Simulation summary

compound & space group & system & functional & remark & result \\
\hline
Ca2ZnSb2 & C2/m & +2% biaxial strain in the (010) plane & r2SCAN meta-GGA & - & longest distance from Zn to its first shell of neighbours 3.140 Å; strain normal to the (010) plane -1.001 % \\
Zn3N2 & Fmmm & - & r2SCAN meta-GGA & - & longest distance from Zn to its first shell of neighbours 2.206 Å \\
Rb3KZn2Pb2 & Pm, No. 6 & -1.5% isotropic strain within the (001) plane & r2SCAN meta-GGA & - & longest distance from Zn to its first shell of neighbours 2.658 Å; strain normal to the (001) plane 2.064 % \\
ZnSnP14 & Pnma, No. 62 & under uniaxial strain of -1.5% in the [010] direction & HSE06 hybrid DFT & - & longest distance from Zn to its first shell of neighbours 2.492 Å; mean transverse strain 0.375 % \\
RhZn2Ga & P2_1/m, No. 11 & -0.5% isotropic strain within the (001) plane & r2SCAN meta-GGA & - & longest distance from Zn to its first shell of neighbours 2.850 Å; strain normal to the (001) plane 0.403 % \\
MgZnO2 & C2/m, No. 12 & 16 GPa & r2SCAN meta-GGA & - & longest distance from Zn to its first shell of neighbours 2.096 Å; change in volume -7.200 % \\
Y4ZnPdAu2Al8 & Cm, No. 8 & under uniaxial strain of +3% in the [001] direction & r2SCAN meta-GGA & - & longest distance from Zn to its first shell of neighbours 3.145 Å; mean transverse strain -0.666 % \\
Hg3ZnS2Se2 & Cmm2, No. 35 & under uniaxial strain of -3% in the [100] direction & r2SCAN meta-GGA & - & longest distance from Zn to its first shell of neighbours 2.476 Å; mean transverse strain 1.019 % \\
Cu3AuAg2Zn8 & Pm & at 10 GPa & r2SCAN meta-GGA & doubtful: the cell's symmetry or starting geometry may have kept it from a lower structure & longest distance from Zn to its first shell of neighbours 2.967 Å; change in volume -10.92 % \\